Relaxed structures from a DFT study of a Ga vacancy near the interface of SiO2 on the polar faces of GaN

They can include metastable forms and reference structures, such as a clean host or a free molecule. Learned potentials proposed many of the starting structures, and made any amorphous part.

A periodic cell (Ga78H6N75O73Si33, charge +2, net moment 1 μB), relaxed in r2SCAN:
265
Lattice="11.4786 0 0 -0.4415 11.4701 0 0.483 -0.349 25.1699" pbc="T T T"
N 8.499 7.203 0.464
N 9.415 4.127 0.655
N 6.279 4.851 0.729
N 0.155 6.445 0.693
N 5.487 7.989 0.657
N 1.992 0.302 0.85
N 1.087 3.411 0.818
N 3.249 5.789 0.756
N 10.848 9.518 0.831
N 10.417 1.143 0.859
N 7.188 1.807 0.911
N 4.15 2.662 0.94
N 7.768 10.37 0.858
Ga 8.06 5.414 1.229
Ga 10.287 7.706 1.249
Ga 11.162 4.679 1.344
Ga 7.194 8.532 1.31
Ga 9.03 2.366 1.392
Ga 2.826 3.996 1.434
Ga 5.069 6.262 1.356
Ga 1.854 7.029 1.429
N 4.495 10.805 1.372
Ga 3.666 0.913 1.51
Ga 0.664 1.622 1.469
Ga 5.93 3.162 1.524
Ga 1.197 9.937 1.454
Ga 9.561 10.85 1.489
Ga 6.835 0.025 1.58
N 3.78 9.99 2.028
N 8.114 5.498 3.226
N 10.306 7.769 3.241
N 4.136 9.447 3.249
N 9.021 2.431 3.35
N 11.204 4.714 3.297
N 5.037 6.292 3.307
N 7.26 8.561 3.271
N 3.726 0.943 3.442
N 0.66 1.666 3.393
N 5.923 3.204 3.436
N 2.827 3.995 3.359
N 1.939 7.031 3.358
N 1.075 10.067 3.382
N 9.487 10.84 3.411
N 6.851 0.153 3.485
Ga 8.562 7.256 3.942
Ga 5.534 8.045 3.936
Ga 10.355 1.171 4.03
Ga 1.055 3.469 4.002
Ga 9.428 4.237 3.953
Ga 6.375 5.016 3.982
Ga 3.288 5.77 3.994
Ga 0.136 6.502 3.959
Ga 2.364 8.802 4.028
Ga 10.783 9.527 3.996
Ga 7.73 10.312 4.042
Ga 1.951 0.385 4.056
Ga 7.28 1.958 4.061
Ga 4.141 2.738 4.067
Ga 4.653 11.232 4.143
N 1.041 3.468 5.929
N 9.416 4.251 5.904
N 6.349 5.022 5.926
N 3.278 5.772 5.923
N 0.162 6.524 5.908
N 8.544 7.285 5.902
N 5.465 8.079 5.888
N 2.406 8.837 5.949
N 10.791 9.559 5.936
N 1.934 0.391 5.981
N 10.334 1.172 5.972
N 7.225 1.943 5.982
N 4.124 2.719 5.995
N 7.693 10.33 5.974
N 4.594 11.118 6.029
Ga 6.831 0.154 6.637
Ga 3.679 0.928 6.633
Ga 0.629 1.69 6.615
Ga 8.996 2.468 6.575
Ga 5.908 3.245 6.603
Ga 2.783 4.011 6.6
Ga 11.186 4.731 6.563
Ga 8.1 5.515 6.612
Ga 5.032 6.288 6.6
Ga 1.945 7.037 6.552
Ga 10.303 7.794 6.58
Ga 7.236 8.553 6.611
Ga 4.162 9.318 6.641
Ga 1.053 10.087 6.638
Ga 9.471 10.832 6.598
N 8.961 2.464 8.493
N 5.879 3.245 8.535
N 2.742 4.026 8.524
N 11.172 4.722 8.498
N 1.958 7.056 8.467
N 10.293 7.804 8.518
N 9.472 10.825 8.533
N 6.806 0.151 8.57
N 3.672 0.917 8.557
N 0.637 1.682 8.56
N 8.068 5.515 8.571
N 5.024 6.29 8.552
N 7.229 8.564 8.563
N 4.164 9.323 8.587
N 1.051 10.099 8.598
Ga 0.188 6.527 9.044
Ga 10.301 1.186 9.07
Ga 4.079 2.75 9.098
Ga 7.201 1.965 9.173
Ga 1.005 3.474 9.236
Ga 9.406 4.23 9.173
Ga 3.249 5.786 9.213
Ga 8.544 7.289 9.235
Ga 2.37 8.802 9.196
Ga 7.713 10.347 9.216
Ga 4.579 11.145 9.17
Ga 1.935 0.408 9.283
Ga 6.296 5.003 9.275
Ga 5.494 8.036 9.259
Ga 10.775 9.547 9.254
N 10.255 1.198 10.942
N 0.245 6.533 10.906
N 3.999 2.782 10.967
N 7.145 1.971 11.11
N 9.377 4.217 11.108
N 3.25 5.783 11.125
N 2.404 8.811 11.138
N 4.553 11.169 11.131
N 8.532 7.279 11.201
N 7.763 10.376 11.155
N 1.946 0.419 11.331
N 0.92 3.447 11.251
N 6.231 4.978 11.28
N 5.505 8.062 11.266
N 10.803 9.495 11.268
Ga 4.158 9.364 11.539
Ga 6.819 0.174 11.733
Ga 0.454 1.59 11.748
Ga 8.937 2.428 11.715
Ga 5.736 3.14 11.74
Ga 11.124 4.86 11.658
Ga 10.369 7.606 11.717
Ga 9.556 10.915 11.731
Ga 3.77 1.068 11.771
Ga 2.742 4.021 11.826
Ga 8.033 5.464 11.801
Ga 1.918 7.008 11.828
Ga 7.292 8.622 11.922
Ga 1.101 10.038 11.942
Ga 4.923 6.284 12.01
O 10.627 6.068 13.099
O 10.927 0.306 13.244
O 4.885 2.059 13.194
H 2.767 3.978 13.349
H 1.703 6.902 13.332
O 6.157 11.242 13.448
O 8.889 1.957 13.463
O 8.17 5.332 13.59
O 7.405 8.904 13.72
O 1.359 9.694 13.686
O 4.735 6.403 13.83
Si 9.778 0.905 14.3
Si 9.593 5.588 14.279
Si 7.035 10.318 14.43
Si 4.939 2.451 14.791
O 3.501 10.636 14.836
O 8.439 11.106 14.795
O 6.013 3.68 14.866
Si 2.323 9.497 14.943
O 10.118 4.232 14.959
O 3.078 8.069 14.999
Si 3.868 6.668 15.172
O 3.478 2.883 15.327
O 9.601 6.809 15.34
O 2.782 5.457 15.395
O 10.523 1.664 15.517
O 5.457 1.206 15.656
O 0.944 3.469 15.695
O 6.023 10.208 15.713
Si 4.677 11.105 15.865
Si 10.852 3.194 15.952
Si 2.458 3.974 15.958
O 7.308 5.847 16.057
Si 6.721 4.321 16.179
O 1.488 9.677 16.307
Si 8.456 6.945 16.459
O 4.721 6.782 16.588
O 8.104 8.524 16.64
O 7.844 3.29 16.715
O 10.386 9.938 16.745
O 5.556 4.422 17.312
O 4.055 10.969 17.349
Si 0.351 9.584 17.415
Si 8.933 9.685 17.418
O 10.3 3.371 17.486
O 2.589 3.982 17.554
O 8.012 10.995 17.642
Si 5.171 5.898 17.889
O 9.01 6.494 17.913
O 0.271 8.073 18.044
Si 8.771 3.204 18.051
O 0.721 10.69 18.566
O 6.487 6.393 18.747
O 8.553 1.811 18.843
Si 4.752 -0.019 18.858
Si 7.9 0.344 18.928
Si 2.62 4.817 18.917
O 3.943 5.761 18.936
O 9.323 9.254 18.948
O 6.308 0.373 18.994
O 8.283 4.345 19.104
O 1.299 5.755 19.082
Si 8.029 5.947 19.081
O 3.896 1.294 19.273
Si 0.797 7.269 19.347
O 2.109 8.103 19.8
O 3.901 10.153 19.761
Si 1.036 -0.186 20.07
O 2.711 3.675 20.056
O 1.511 1.345 20.271
Si 2.956 2.106 20.322
Si 9.293 10.109 20.318
O 7.936 11.021 20.312
O 8.497 6.586 20.487
O 11.126 7.211 20.522
Si 2.743 9.365 20.545
O 10.535 11.119 20.541
O 1.57 10.38 21.016
Si 9.685 7.374 21.239
O 9.296 8.947 21.429
O 5.588 0.314 21.802
O 3.69 2.099 21.781
O 3.384 8.753 21.903
Ga 6.1 10.591 22.639
Si 4.835 1.444 22.696
O 9.66 6.815 22.797
O 1.389 7.494 23.32
Si 2.752 8.305 23.29
O 5.607 9.037 23.325
O 5.876 2.379 23.503
O 11.064 4.619 23.487
O 5.062 4.907 23.514
O 1.377 0.474 23.597
O 10.099 2.157 23.571
O 8.396 4.236 23.57
O 2.388 4.954 23.604
O 6.96 6.647 23.557
O 7.837 -0.267 23.689
O 8.222 8.675 23.835
O 4.036 0.58 23.881
Ga 6.615 4.06 23.943
Ga 0.811 5.847 23.903
Si 8.522 7.094 23.909
O 4.013 7.218 23.909
O 9.963 10.569 23.852
Si 9.866 3.69 23.993
Ga 11.107 0.756 24.058
Si 5.776 7.684 24.141
Si 3.759 5.483 24.161
O 2.517 9.653 24.201
Si 2.659 -0.179 24.269
Si 8.486 10.18 24.279
H 1.61 3.068 24.964
H 11.313 9.29 24.983
H 7.616 1.396 25.057
H 4.742 2.283 25.091

A periodic cell (Ga78H6N75O73Si33, charge +2, net moment 1 μB), relaxed in r2SCAN:
265
Lattice="11.4786 0 0 -0.4415 11.4701 0 0.483 -0.349 25.1699" pbc="T T T"
N 1.979 8.779 0.215
N 8.519 7.258 0.508
N 5.58 8.183 0.502
N 3.309 5.848 0.641
N 9.418 4.235 0.664
N 6.274 4.973 0.693
N 0.148 6.519 0.681
N 1.959 0.475 0.801
N 7.221 1.986 0.84
N 1.09 3.537 0.819
N 10.742 9.615 0.835
N 4.217 9.861 0.818
N 7.809 10.481 0.789
N 10.396 1.26 0.872
N 4.16 2.757 0.889
N 4.656 10.908 0.879
Ga 8.052 5.491 1.243
Ga 1.922 7.084 1.222
Ga 11.166 4.786 1.338
Ga 5.073 6.411 1.269
Ga 10.299 7.776 1.255
Ga 7.257 8.648 1.285
Ga 1.069 10.118 1.32
Ga 9.045 2.501 1.4
Ga 2.845 4.116 1.369
Ga 7.016 0.234 1.483
Ga 3.582 1.086 1.506
Ga 0.629 1.776 1.476
Ga 5.92 3.289 1.488
Ga 9.553 10.971 1.497
N 8.113 5.558 3.229
N 5.047 6.404 3.244
N 1.986 7.146 3.204
N 10.304 7.835 3.236
N 7.223 8.629 3.248
N 2.849 4.041 3.311
N 11.21 4.783 3.295
N 1.133 10.113 3.267
N 6.784 0.159 3.361
N 3.754 0.909 3.376
N 0.66 1.731 3.393
N 8.997 2.483 3.352
N 5.921 3.269 3.397
N 9.491 10.908 3.409
Ga 3.295 5.85 3.91
Ga 0.186 6.59 3.895
Ga 8.549 7.323 3.928
Ga 1.948 0.419 4.008
Ga 10.351 1.238 4.028
Ga 7.236 1.986 4.027
Ga 4.161 2.761 4.021
Ga 1.073 3.54 3.979
Ga 9.428 4.299 3.953
Ga 6.362 5.099 3.953
Ga 5.444 8.175 3.963
Ga 2.495 8.89 3.959
Ga 10.816 9.584 3.956
Ga 7.718 10.363 4.005
Ga 4.587 11.017 4.035
N 1.948 0.429 5.933
N 7.233 1.969 5.944
N 4.14 2.745 5.943
N 1.059 3.513 5.909
N 9.422 4.289 5.899
N 6.356 5.058 5.9
N 3.292 5.821 5.857
N 0.188 6.575 5.855
N 8.556 7.328 5.886
N 5.49 8.106 5.917
N 2.417 8.877 5.906
N 10.808 9.609 5.897
N 7.7 10.375 5.936
N 10.347 1.218 5.963
N 4.607 11.138 5.963
Ga 2.812 4.056 6.543
Ga 11.2 4.786 6.522
Ga 1.963 7.079 6.511
Ga 10.325 7.835 6.539
Ga 6.824 0.182 6.598
Ga 3.707 0.949 6.572
Ga 0.646 1.729 6.587
Ga 9.002 2.501 6.562
Ga 5.921 3.276 6.57
Ga 8.107 5.557 6.596
Ga 5.042 6.32 6.58
Ga 7.254 8.595 6.601
Ga 4.173 9.351 6.624
Ga 1.072 10.121 6.597
Ga 9.48 10.875 6.571
N 1.974 7.082 8.435
N 6.821 0.176 8.535
N 3.699 0.945 8.505
N 0.658 1.713 8.546
N 8.98 2.477 8.488
N 5.906 3.267 8.506
N 2.787 4.06 8.471
N 11.183 4.764 8.46
N 5.046 6.313 8.533
N 10.309 7.834 8.483
N 9.484 10.857 8.513
N 8.086 5.539 8.56
N 7.251 8.591 8.553
N 4.18 9.348 8.57
N 1.07 10.123 8.557
Ga 0.203 6.564 9.024
Ga 10.319 1.203 9.078
Ga 4.106 2.773 9.069
Ga 1.041 3.536 9.149
Ga 4.599 11.169 9.141
Ga 1.973 0.421 9.222
Ga 7.216 1.979 9.166
Ga 9.425 4.247 9.156
Ga 3.272 5.818 9.183
Ga 8.564 7.314 9.22
Ga 5.513 8.059 9.242
Ga 2.388 8.826 9.171
Ga 10.791 9.575 9.222
Ga 7.722 10.374 9.205
Ga 6.313 5.024 9.261
N 4.034 2.795 10.944
N 0.253 6.555 10.894
N 10.318 1.198 10.984
N 7.17 1.97 11.11
N 9.403 4.205 11.095
N 3.277 5.811 11.094
N 2.419 8.833 11.113
N 7.767 10.388 11.141
N 4.571 11.188 11.091
N 0.978 3.524 11.153
N 8.55 7.288 11.2
N 10.822 9.505 11.214
N 1.982 0.431 11.302
N 6.25 4.988 11.27
N 5.52 8.076 11.256
Ga 0.568 1.695 11.52
Ga 4.177 9.387 11.516
Ga 11.141 4.879 11.636
Ga 8.966 2.417 11.745
Ga 5.764 3.144 11.735
Ga 10.385 7.634 11.689
Ga 6.829 0.174 11.752
Ga 3.804 1.08 11.756
Ga 2.787 4.056 11.79
Ga 8.059 5.464 11.787
Ga 1.939 7.029 11.807
Ga 9.555 10.889 11.757
Ga 7.302 8.638 11.926
Ga 1.099 10.044 11.923
Ga 4.94 6.3 12.005
O 10.661 5.99 13.123
O 4.879 2.002 13.191
H 2.771 3.97 13.311
H 1.737 6.875 13.307
O 10.684 -0.042 13.379
O 6.047 11.128 13.428
O 8.829 1.846 13.459
O 8.189 5.261 13.568
O 1.346 9.592 13.646
O 7.411 8.896 13.731
O 4.709 6.374 13.827
Si 9.603 5.511 14.285
Si 9.653 0.77 14.351
Si 6.92 10.261 14.472
Si 4.896 2.341 14.808
O 6.007 3.536 14.911
O 3.377 10.578 14.926
O 10.067 4.159 15.026
Si 2.244 9.4 14.955
O 8.199 11.138 15.002
O 3.036 7.993 15.064
Si 3.848 6.595 15.185
O 3.429 2.81 15.295
O 9.575 6.742 15.341
O 2.761 5.376 15.385
O 10.491 1.571 15.489
O 5.346 1.09 15.713
O 0.903 3.395 15.742
O 5.879 10.072 15.723
Si 10.81 3.082 15.976
Si 2.427 3.899 15.963
Si 4.562 10.991 15.957
O 7.334 5.67 16.079
Si 6.715 4.161 16.23
O 1.347 9.569 16.278
Si 8.443 6.809 16.48
O 4.728 6.662 16.593
O 8.019 8.373 16.691
O 7.8 3.101 16.793
O 10.289 9.79 16.856
O 5.551 4.304 17.353
O 10.261 3.183 17.527
Si 8.829 9.526 17.492
Si 0.304 9.557 17.471
O 4.002 10.795 17.468
O 2.61 3.911 17.553
O 7.909 10.832 17.781
Si 5.187 5.793 17.905
O 9.037 6.364 17.922
Si 8.74 3.042 18.119
O 0.377 8.134 18.269
O 0.66 10.792 18.488
O 6.52 6.284 18.749
Si 2.638 4.735 18.925
Si 4.648 -0.178 18.987
Si 7.792 0.21 19.032
O 8.48 1.662 18.96
O 3.973 5.662 18.965
O 9.176 9.079 19.028
O 6.214 0.219 19.113
O 8.293 4.225 19.146
O 1.341 5.706 19.061
Si 8.059 5.835 19.105
O 3.802 1.161 19.308
Si 0.888 7.196 19.487
Si 0.939 -0.214 20.031
O 3.802 10.053 19.985
O 2.679 3.584 20.056
O 2.201 7.901 20.129
O 1.474 1.271 20.389
Si 2.933 2.029 20.378
Si 9.246 9.973 20.363
O 10.392 11.104 20.415
O 8.534 6.492 20.505
O 7.783 10.815 20.483
O 11.168 7.044 20.591
Si 2.649 9.279 20.824
O 1.34 10.228 20.953
Si 9.732 7.252 21.279
O 9.397 8.845 21.482
O 5.638 0.28 21.798
O 3.761 2.065 21.78
Ga 6.447 10.586 22.22
O 3.077 8.911 22.363
Si 4.919 1.398 22.698
O 9.71 6.712 22.832
O 5.905 9.013 22.932
O 4.969 4.604 23.411
O 0.858 7.719 23.39
O 6.002 2.277 23.529
O 11.131 4.56 23.51
O 2.392 5.293 23.486
O 7.928 -0.275 23.563
O 9.869 2.216 23.605
O 8.392 4.364 23.582
O 7.07 6.641 23.566
Si 2.058 8.745 23.612
O 1.333 1.316 23.749
O 4.395 7.086 23.744
O 1.494 10.26 23.783
O 10.066 10.712 23.81
O 3.987 0.612 23.862
Ga 6.614 4.059 23.893
Ga 0.74 5.946 23.87
Si 8.606 7.093 23.942
Si 5.868 7.742 23.89
O 8.445 8.691 23.861
Si 9.834 3.768 24.004
Si 3.861 5.564 24
Ga 11.042 0.956 24.063
Si 2.444 0.258 24.192
Si 8.592 10.238 24.199
H 7.664 1.581 24.983
H 4.762 2.359 25.04
H 1.563 3.116 24.965
H 11.183 9.391 24.988

A periodic cell (Ga78H6N75O73Si33, charge +2, net moment 1 μB), relaxed in r2SCAN:
265
Lattice="11.4786 0 0 -0.4415 11.4701 0 0.483 -0.349 25.1699" pbc="T T T"
N 2.113 8.827 0.274
N 8.447 7.31 0.531
N 9.362 4.245 0.662
N 6.232 4.95 0.742
N 3.273 5.799 0.683
N 0.113 6.506 0.672
N 1.889 0.471 0.798
N 7.156 1.936 0.849
N 1.034 3.515 0.816
N 10.702 9.611 0.829
N 7.764 10.448 0.788
N 10.332 1.261 0.859
N 4.116 2.746 0.907
N 5.31 8.312 0.994
Ga 1.898 7.153 1.167
Ga 10.296 7.777 1.246
Ga 11.13 4.787 1.326
Ga 8.014 5.501 1.261
Ga 1.09 10.055 1.262
Ga 8.999 2.502 1.397
Ga 2.77 4.092 1.393
Ga 4.987 6.269 1.429
Ga 7.279 8.645 1.399
Ga 7.001 0.184 1.523
Ga 3.466 1.11 1.515
Ga 0.565 1.758 1.47
Ga 5.879 3.245 1.514
Ga 9.537 10.96 1.483
N 4.682 9.451 1.709
N 4.354 9.281 3.069
N 8.102 5.523 3.245
N 1.962 7.054 3.185
N 10.317 7.796 3.233
N 1.102 10.083 3.239
N 8.987 2.462 3.349
N 2.818 3.99 3.328
N 11.191 4.739 3.286
N 5.045 6.255 3.345
N 7.295 8.572 3.315
N 6.826 0.148 3.381
N 3.727 0.893 3.354
N 0.637 1.691 3.387
N 5.908 3.202 3.416
N 9.478 10.879 3.399
Ga 0.181 6.536 3.884
Ga 2.391 8.797 3.858
Ga 10.807 9.554 3.937
Ga 1.919 0.367 3.995
Ga 10.334 1.204 4.025
Ga 7.248 1.959 4.041
Ga 4.135 2.732 4.035
Ga 1.043 3.495 3.984
Ga 9.426 4.266 3.956
Ga 6.378 5.001 4
Ga 3.255 5.787 3.95
Ga 8.598 7.267 3.958
Ga 5.564 7.993 3.986
Ga 7.734 10.326 4.038
Ga 4.622 11.093 3.966
N 2.432 8.838 5.819
N 1.938 0.389 5.917
N 1.044 3.47 5.908
N 9.418 4.252 5.9
N 6.356 5.003 5.931
N 3.277 5.766 5.884
N 0.183 6.532 5.852
N 8.561 7.282 5.906
N 5.492 8.052 5.91
N 10.805 9.569 5.884
N 4.597 11.088 5.895
N 10.333 1.178 5.958
N 7.221 1.927 5.951
N 4.123 2.701 5.953
N 7.694 10.335 5.954
Ga 11.196 4.743 6.532
Ga 1.958 7.048 6.495
Ga 10.329 7.798 6.544
Ga 6.808 0.138 6.593
Ga 3.696 0.897 6.565
Ga 0.637 1.688 6.582
Ga 8.991 2.466 6.559
Ga 5.905 3.226 6.586
Ga 2.786 4.004 6.569
Ga 8.107 5.514 6.613
Ga 5.03 6.266 6.592
Ga 7.255 8.55 6.61
Ga 4.168 9.31 6.583
Ga 1.076 10.077 6.572
Ga 9.482 10.833 6.572
N 1.967 7.053 8.417
N 6.801 0.137 8.53
N 3.683 0.899 8.499
N 0.646 1.669 8.526
N 8.959 2.452 8.475
N 5.881 3.227 8.513
N 2.754 4.011 8.494
N 11.179 4.716 8.468
N 5.028 6.272 8.538
N 10.304 7.799 8.486
N 4.168 9.314 8.535
N 1.062 10.087 8.539
N 9.478 10.813 8.507
N 8.072 5.508 8.564
N 7.239 8.557 8.553
Ga 10.308 1.175 9.044
Ga 0.198 6.522 9.013
Ga 4.084 2.727 9.078
Ga 4.581 11.129 9.145
Ga 1.947 0.393 9.24
Ga 7.2 1.946 9.157
Ga 1.011 3.464 9.202
Ga 9.413 4.219 9.151
Ga 3.249 5.775 9.183
Ga 8.556 7.283 9.221
Ga 5.497 8.026 9.229
Ga 2.378 8.794 9.157
Ga 10.789 9.539 9.223
Ga 7.715 10.342 9.197
Ga 6.3 4.984 9.261
N 10.262 1.181 10.916
N 0.248 6.516 10.876
N 4.01 2.755 10.951
N 7.146 1.95 11.096
N 9.384 4.197 11.082
N 3.251 5.765 11.095
N 2.406 8.796 11.099
N 7.765 10.364 11.139
N 4.558 11.148 11.108
N 0.929 3.431 11.214
N 8.537 7.268 11.189
N 5.508 8.046 11.236
N 10.815 9.48 11.24
N 1.954 0.4 11.293
N 6.237 4.951 11.258
Ga 4.159 9.342 11.513
Ga 11.131 4.84 11.631
Ga 6.821 0.155 11.732
Ga 0.464 1.574 11.709
Ga 8.943 2.409 11.694
Ga 5.739 3.114 11.743
Ga 10.377 7.588 11.695
Ga 9.562 10.898 11.711
Ga 3.776 1.046 11.766
Ga 2.747 4.001 11.8
Ga 8.04 5.445 11.778
Ga 1.922 6.993 11.797
Ga 7.291 8.611 11.914
Ga 1.112 10.023 11.924
Ga 4.931 6.26 11.975
O 10.639 6.029 13.079
O 10.923 0.274 13.222
O 4.868 2.014 13.207
H 2.767 3.952 13.322
H 1.697 6.902 13.3
O 8.899 1.938 13.441
O 6.147 11.252 13.452
O 8.179 5.294 13.562
O 7.369 8.907 13.711
O 1.415 9.714 13.668
O 4.771 6.339 13.793
Si 9.782 0.883 14.282
Si 9.597 5.557 14.261
Si 7.016 10.321 14.437
Si 4.92 2.397 14.817
O 8.435 11.094 14.789
O 6.026 3.602 14.871
O 3.138 8.05 14.904
Si 2.338 9.453 14.949
O 10.103 4.213 14.975
O 3.479 10.622 14.962
Si 3.898 6.638 15.124
O 3.465 2.882 15.322
O 2.783 5.453 15.339
O 9.6 6.798 15.3
O 10.54 1.642 15.489
O 5.385 1.171 15.749
O 0.938 3.469 15.695
O 6.027 10.21 15.737
Si 2.451 3.986 15.941
Si 10.85 3.168 15.954
O 7.339 5.787 16.035
Si 4.662 11.058 15.989
Si 6.733 4.267 16.175
O 1.475 9.501 16.303
Si 8.472 6.904 16.442
O 4.751 6.757 16.537
O 8.108 8.48 16.641
O 7.843 3.234 16.729
O 10.422 9.83 16.829
O 5.565 4.402 17.299
O 10.296 3.306 17.491
O 2.583 4.05 17.532
Si 0.412 9.551 17.486
Si 8.944 9.612 17.458
O 4.105 10.815 17.495
O 8.05 10.945 17.683
Si 5.208 5.894 17.852
O 9.056 6.447 17.883
Si 8.767 3.156 18.067
O 0.419 8.142 18.31
O 0.811 10.777 18.494
O 6.534 6.388 18.691
O 8.515 1.773 18.869
Si 2.679 4.837 18.92
O 3.993 5.792 18.911
Si 4.772 -0.185 19.026
Si 7.918 0.28 18.977
O 9.282 9.152 18.987
O 6.329 0.236 19.1
O 8.303 4.324 19.105
Si 8.066 5.931 19.06
O 1.378 5.766 19.184
O 3.915 1.152 19.372
Si 0.887 7.254 19.583
Si 1.071 -0.145 20.009
O 2.831 3.653 19.999
O 3.935 10.025 20.016
O 1.508 1.397 20.25
O 2.156 8.01 20.246
Si 2.988 2.09 20.324
Si 9.337 10.064 20.322
O 7.983 10.978 20.359
O 10.558 11.111 20.425
O 8.491 6.595 20.469
O 11.126 7.069 20.644
Si 2.737 9.357 20.912
O 1.554 10.457 21.011
Si 9.673 7.332 21.288
O 9.409 8.931 21.458
O 5.534 0.336 21.832
O 3.692 2.155 21.799
O 3.152 8.98 22.449
Si 4.802 1.475 22.726
Ga 6.098 10.702 22.713
O 9.492 6.767 22.836
O 0.968 7.677 23.322
O 4.976 4.668 23.383
O 11.035 4.65 23.49
O 7.942 -0.142 23.596
O 5.921 2.291 23.577
O 9.815 2.273 23.601
O 8.31 4.433 23.611
O 2.369 5.173 23.551
O 1.274 1.294 23.728
Si 2.137 8.707 23.737
O 5.602 9.34 23.73
O 8.309 8.776 23.769
O 1.459 10.213 23.816
O 10.028 10.736 23.821
O 3.909 0.648 23.876
Ga 6.56 4.055 23.939
Ga 0.745 5.957 23.86
O 4.278 7.09 23.886
Ga 10.981 0.992 24.039
Si 9.77 3.827 23.997
Si 3.826 5.521 24.049
O 6.841 6.847 23.973
Si 8.46 7.193 23.991
Si 2.371 0.223 24.185
Si 8.554 10.28 24.195
Si 5.597 7.882 24.32
H 7.613 1.531 24.992
H 1.531 3.101 24.962
H 11.165 9.377 24.98
H 4.718 2.351 25.059
